Simulation summary

Task: estimate the HSE06 on r²SCAN geometries result for an O atom (bonded to 3 Ga; 2.59 Å from the defect) at an O vacancy holding one H (charge -1; as H on metal; the missing O was bonded to 3 Ga; nearest metals Ga at 1.4 Å, Ga at 1.9 Å, Ga at 2.0 Å, Ga at 3.2 Å and Ga at 3.5 Å) in a-InGaO (In:Ga = 1:5) (remark: such values missed their lab check; a learned potential made the glass; metals trap two of the electrons, and in HSE06 such forms are almost never as stable as charge +1).
Answer: nuclear quadrupole coupling constant C_Q of ¹⁷O 6.40 MHz

Q: What does r²SCAN with semicore states give for an O atom (bonded to 1 In and 3 Ga at 2.03 to 2.15 Å) in amorphous mixed oxide of indium, gallium and zinc in the atomic proportions 1:2:1 (defect-free, quenched sample 7) (remark: such values missed their lab check; a learned potential made the glass)?
A: The nuclear quadrupole coupling constant C_Q of ¹⁷O is 2.38 MHz.